Calculated properties

orthorhombic niobium monoboride in Pnma by r²SCAN -> K$_0$ 273 GPa
spinel Co$_2$FeS$_4$ by r²SCAN -> nearest-neighbour bond length d(Co–S) 2.26 angstrom, nearest-neighbour bond length d(Fe–S) 2.27 angstrom
monoclinic Ba$_6$Br$_3$IrS$_2$ in C2/m by HSE -> computed E$_{gap}$ 0.00 eV
trigonal AsNOPu$_2$ in P3m1 by r²SCAN -> volume magnetization μ$_{0M}$ 1.06 T, spin polarization at the Fermi level 100 %
tetragonal Sc-Hf-Pt compound Sc$_4$HfPt$_5$ in P4/mmm by r²SCAN -> ε$_2$^inter(3 eV) 2.7, ε$_2$^inter(5 eV) 20
tetragonal AsLi$_2$OY in P4/mmm by r²SCAN -> average electron effective mass 0.08 m₀
NdCo2Ge2 in I4/mmm by r²SCAN -> nearest-neighbour bond length d(Co–Ge) 2.35 angstrom, nearest-neighbour bond length d(Nd–Ge) 3.19 angstrom
TlNpSnBr6 in P-31c by r²SCAN+U -> formation energy from the elements -1.35 eV per atom